Q: What does r2SCAN meta-GGA give for CaScMg2Au4 (R-3m)?
A: The Sc 3d orbital occupancy per atom is 2.0, the occupied Sc 3d band centre relative to EF is -2.54 eV, the Au 5d orbital occupancy per atom is 9.8 and the occupied Au 5d band centre relative to EF is -4.90 eV.

Task: estimate the r2SCAN meta-GGA result for Cs3Ag2PdF9 (P-3m1).
Answer: F 2p orbital occupancy per atom 5.7 and normalized first moment of the occupied F 2p projected density of states about the VBM -3.92 eV

Q: What does r2SCAN meta-GGA give for Ca5AuPb4 (P4/mmm)?
A: The Au 5d orbital occupancy per atom is 9.8, the occupied Au 5d band centre relative to EF is -4.59 eV, the Pb 6s orbital occupancy per atom is 1.8, the occupied Pb 6s band centre relative to EF is -8.54 eV, the Pb 6p orbital occupancy per atom is 3.5 and the occupied Pb 6p band centre relative to EF is -1.83 eV.

Q: What does r2SCAN+rVV10 give for CsLiInBr3 (P21/m)?
A: The Cs 5p orbital occupancy per atom is 6.0, the normalized first moment of the occupied Cs 5p projected density of states about the VBM is -7.84 eV, the In 5s orbital occupancy per atom is 1.9, the normalized first moment of the occupied In 5s projected density of states about the VBM is -2.23 eV, the In 5p orbital occupancy per atom is 0.9 and the Br 4p orbital occupancy per atom is 5.6.

Q: What does r2SCAN meta-GGA give for ScPdAuSn (F-43m)?
A: The Sn 5s orbital occupancy per atom is 1.4, the occupied Sn 5s band centre relative to EF is -8.19 eV, the Sn 5p orbital occupancy per atom is 3.1 and the occupied Sn 5p band centre relative to EF is -3.69 eV.

Q: What does r2SCAN+rVV10 give for RbLaIn2Cl6 (R3)?
A: The Rb 4p orbital occupancy per atom is 6.0, the normalized first moment of the occupied Rb 4p projected density of states about the VBM is -9.70 eV, the La 5d orbital occupancy per atom is 1.5, the La 4f orbital occupancy per atom is 0.2, the normalized first moment of the occupied La 4f projected density of states about the VBM is -2.12 eV and the In 5s orbital occupancy per atom is 1.9.

Task: estimate the r2SCAN meta-GGA result for Ti10GaSb5 (I422).
Answer: Ti 3d orbital occupancy per atom 3.0, occupied Ti 3d band centre relative to EF -1.50 eV, Ga 4s orbital occupancy per atom 1.2, occupied Ga 4s band centre relative to EF -6.99 eV, Ga 4p orbital occupancy per atom 2.7 and occupied Ga 4p band centre relative to EF -3.19 eV

Q: What does r2SCAN meta-GGA give for Y2Pd3ZnGe4 (P-4m2)?
A: The Y 4d orbital occupancy per atom is 2.0, the occupied Y 4d band centre relative to EF is -2.51 eV, the Pd 4d orbital occupancy per atom is 9.3, the occupied Pd 4d band centre relative to EF is -3.78 eV, the Zn 3d orbital occupancy per atom is 9.9 and the occupied Zn 3d band centre relative to EF is -7.62 eV.